First-principles data

a-SiO₂, one HF molecule, passing through a ring of 10 Si and 10 O at one periodic cell's bottleneck, centred 2.52 Å from the nearest atom of the undisturbed structure, closest contact 2.42 Å between H of the gas and O of the glass
functional: r2SCAN on r2SCAN+rVV10 geometries
remark: not checked against measurements; a learned potential made the glass; a lower path may be missing
barrier to permeation (highest point of the easiest path through the glass, relative to the free gas): -0.13 eV
barrier to diffusion (highest point of the easiest path through the glass, relative to the lowest site): 0.22 eV

OSG network (SiCOH) of composition Si₂₇C₁₈O₄₅H₅₄ with 1.5 silicon atoms per CH3 group, one Kr atom
functional: rev-vdW-DF2 on r2SCAN+rVV10 geometries
remark: not checked against measurements; the glass is a bond-switching model; in some cells one of the path's saddles is unconfirmed, so the barrier may be too low
barrier to permeation (highest point of the easiest path through the glass, relative to the free gas, median over 5 cells): 0.35 eV
barrier to diffusion (highest point of the easiest path through the glass, relative to the lowest site, median over 5 cells): 0.56 eV

hydrogen-free silicon oxycarbide glass with 9 atomic percent carbon (simulated as Si₄₂C₁₀O₆₄), one HCl molecule, at one supercell's bottleneck, ringed by 8 Si, 2 C and 6 O atoms and centred 1.79 Å from the nearest atom of the empty host, with a closest H–O contact of 1.58 Å
functional: r2SCAN on r2SCAN+rVV10 geometries
remark: not checked against measurements; the glass is a bond-switching model; for the intact gas, which may also react with the glass
barrier to permeation (highest point of the easiest path through the glass, relative to the free gas): 4.40 eV
barrier to diffusion (highest point of the easiest path through the glass, relative to the lowest site): 4.63 eV

organosilica glass (SiCOH) with Si:CH3 = 3:1 (model composition Si₃₀C₁₀O₅₅H₃₀), one Ne atom, closest guest–host pair Ne···H at 2.25 Å, in one cell's bottleneck centred 2.1 Å from the nearest atom of the glass without the guest
functional: r2SCAN+rVV10
remark: not checked against measurements; the glass is a bond-switching model
barrier to permeation (highest point of the easiest path through the glass, relative to the free gas): 0.09 eV
barrier to diffusion (highest point of the easiest path through the glass, relative to the lowest site): 0.24 eV
zero-point correction to the barrier to permeation: 0.02 eV

a-Si₄O₅N₂, one triplet O2 molecule, at the bottleneck of one cell, ring of 6 Si, 3 N and 3 O atoms, centered 1.85 Å from the nearest atom of the unperturbed glass, shortest contact O–O 2.47 Å
functional: r2SCAN+rVV10
remark: not checked against measurements; a learned potential made the glass; the search can miss sites where the gas takes an electron or reacts
barrier to permeation (highest point of the easiest path through the glass, relative to the free gas): 0.92 eV
barrier to diffusion (highest point of the easiest path through the glass, relative to the lowest site): 1.25 eV
zero-point correction to the barrier to permeation: 0.06 eV